Computed values

Formula, Space group, Method, Pu 6d partial density of states at the Fermi level per eV per Pu atom, Pu 5f partial density of states at the Fermi level per eV per Pu atom, Ir 5d partial density of states at the Fermi level per eV per Ir atom, O 2p partial density of states at the Fermi level per eV per O atom
Ir1 O6 Pu1 Rb1, C2/m, r2SCAN+U, 0.012, 0.15, 0.38, 0.084